Calculated properties

- ordered W0.5Mo0.5S0.5Te1.5 (#156), sulfur-site bromine (Br_S) (next to 3 Mo), substitution level 1/6: r²SCAN+rVV10 substitution energy 0.77 eV
- intermetallic Au8Al3 (#167), aluminum-site silicon (Si_Al) (site 3 of 3), substitution level 1/12: DFT-r2SCAN substitution energy 1.70 eV
- intermetallic LaAu2Zn2 (#139), zinc-site indium (In_Zn), substitution level 1/10: DFT-PBEsol substitution energy -0.07 eV
- InGa5PAs5 (P2), O substituting for As (site 3 of 3), 1 in 10: DFT-PBEsol substitution energy -0.82 eV
- Cs4KCuO2Se (P4/mmm), Br substituting for Se, 1 in 4: SevenNet-0 (machine-learned potential) substitution energy -1.09 eV
- ordered Ta0.5Nb0.5WCo4 (#156), cobalt-site iron (Fe_Co) (site 2 of 4), substitution level 1/24: DFT-PBEsol (remark: doubtful: the cells may be in different spin or electronic states, so their differences needn't come from the stated change) substitution energy -0.10 eV
- Sc2FeCo3 (R-3m), Ti substituting for Sc, 1 in 8: DFT-PBEsol substitution energy 0.15 eV
- intermetallic Au3Ag7Ga (#143), silver-site nickel (Ni_Ag) (next to 7 Ag, 2 Au and 2 Ga), substitution level 1/21: DFT-PBEsol substitution energy 0.36 eV